fcc Cu Σ11 (113)[11̄0] symmetric tilt grain boundary containing Cl solute, substituting on the most compressed Cu site, one solute atom per 0.85 nm²; r²SCAN (remark: this method missed its lab check); segregation energy from a substitutional site in bulk Cu (negative if bound) 0.00 eV